At the BEEF-vdW level, the neutral V(Si) defect (14-fold site) in HfMoSi4 (P4/mmm, No. 123) (24-atom cell, μ_i = μ_i(pure element)) (remark: doubtful: it includes the strain energy of another functional's geometry) shows a defect formation enthalpy ΔH_f of 2.63 eV.